USbAsO$_6$ (Cm)
functional: r²SCAN+D3(BJ)
avg. interlayer spacing: 4.876 angstrom

(010)-oriented In$_3$Ga$_2$As$_4$Sb surface (Cm), 6.4 Å film
functional: r²SCAN+SOC
remark: doubtful: it includes the strain energy of another functional's geometry
surface energy: 0.60 J/m²

ZrAgCu (P-6m2), Hf substituting for Zr, 1 in 12
functional: r2SCAN meta-GGA
lattice parameter a: 4.540 angstrom
unit-cell edge length c: 2.828 angstrom
average distance from the dopant site to its 14 nearest neighbors: 2.948 angstrom
relative change in mean atomic volume: -0.135 %

Au$_4$MgIn$_7$ (Amm2), middle pair
functional: TM
remark: doubtful: it includes the strain energy of another functional's geometry
pairwise interaction energy ΔE$_{int}$ (positive = repulsive): 0.039 eV

AgBi$_2$O$_3$F (P2$_1$/m), calcium substituting for silver (Ca$_\text{Ag}$), 1 in 4
functional: MACE-MPA-0 (machine-learned potential)
substitution energy: -4.41 eV

Ni7AgB4 (Amm2), far pair
functional: r2SCAN meta-GGA
minimum distance between the two silver atoms: 4.344 angstrom

Zr2Zn3 (P4/mbm)
functional: DFT (PBEsol)
atomic volume: 17.3 A^3/atom

La$_3$Pt$_4$Ge$_2$ (C2/m)
functional: HSE06 hybrid DFT
density of electronic states g(E) within roughly 0.2 eV on either side of the Fermi level: 0.480 states/eV per atom

γ-trititanium pentaoxide, rhodium substituting for titanium (Rh$_\text{Ti}$) (site 1 of 2), 1 in 12
functional: r2SCAN meta-GGA
substitution energy: 5.18 eV

BeZnS2 (Cm), (010) surface, 7.2 Å film
functional: HSE06 hybrid DFT
electron affinity χ: 2.77 eV

(110)-oriented Tl$_4$InBr$_5$ surface (I4/m), 7.3 Å film
functional: r2SCAN meta-GGA
electron affinity χ: 2.51 eV

Sn$_3$Ge$_8$Si (Pmm2), phosphorus substituting for tin (P$_\text{Sn}$) (next to 2 Si and 2 Sn), 1 in 12
functional: DFT (PBEsol)
substitution energy: -0.03 eV

LaAlWO6 (P312)
functional: r²SCAN+D3(BJ)
ΔH$_f$: -3.09 eV per atom

YNi$_4$Ga$_2$Al (R-3m)
functional: SevenNet-l3i5 (machine-learned potential)
G$_{VRH}$: 33.71 GPa
Young's modulus (Voigt–Reuss–Hill average): 92.92 GPa
elastic stiffness c11: 197.6 GPa
elastic stiffness c12: 120.3 GPa
elastic stiffness c13: 96.15 GPa
elastic stiffness c33: 148.4 GPa

AgCu (P4/nmm), (101) surface, 8.3 Å film
functional: r2SCAN meta-GGA
average nearest-neighbor distance: 2.581 angstrom
height difference between the highest and lowest nuclei in the film: 7.332 angstrom
minimum atomic pair distance r$_{min}$: 2.393 angstrom

(10-10)-oriented Zr$_3$Rh$_2$AuAl$_3$ surface (P-62m), 12.5 Å film
functional: WC
calculated bandgap: 0.00 eV

Ga4N3As (Pmn21), neutral N vacancy (site 2 of 3), 32-atom cell, from the pure elements
functional: DFT (PBEsol)
E$_f$: 2.68 eV

β-ZrSi (Cmcm), (100) surface, 9.3 Å film
functional: r²SCAN+D3(BJ)-ATM
surface energy: 2.65 J/m²

PdNi4, (100) film, about 7 Å thick ({211} on the underlying cubic axes)
functional: N12
WF: 4.52 eV

(110)-oriented HfRhCoGa surface (F-43m), 4.3 Å film
functional: DFT (PBEsol)
magnetization M: 0.00 μB per atom

Sc$_2$RuZn$_4$ (P4/nmm), zirconium substituting for scandium (Zr$_\text{Sc}$) (10-fold site), 1 in 8
functional: MACE-MPA-0 (machine-learned potential)
substitution energy: 0.25 eV

RbKCd2As2 (P-3m1)
functional: HSE06 hybrid DFT
atomic volume: 31.5 A^3/atom

In$_5$AlP$_5$Sb (P3m1), neutral antisite indium on the phosphorus sublattice (In$_\text{P}$) (site 2 of 5), 48-atom cell, from the pure elements
functional: SevenNet-l3i5 (machine-learned potential)
E$_f$: 2.01 eV

(010)-oriented Ag$_4$Al$_3$ surface (Cm), 5.9 Å film
functional: HSE06 hybrid DFT
remark: doubtful: it includes the strain energy of another functional's geometry
surface energy: 0.94 J/m²